DFT results

DFT (r2SCAN) run on amorphous InGaZnO4 (cooled at 270 K/ps), Ga atom (bonded to 4 O; 3.36 Å from the defect) at an O vacancy (charge 0; the missing O was bonded to 2 In and 1 Ga; nearest metals In at 1.0 Å, In at 2.2 Å, Ga at 2.9 Å, Ga at 3.4 Å and Zn at 3.7 Å) (remark: not checked against measurements; a learned potential made the glass; the structure isn't a minimum in HSE06; with the core hole its sign may differ) finished: initial-state ΔBE(Ga 1s) vs. the Ga mean in the defect-free film = 0.03 eV, initial-state Ga 1s core-level binding energy shift relative to the same atom in the defect-free structure = -0.63 eV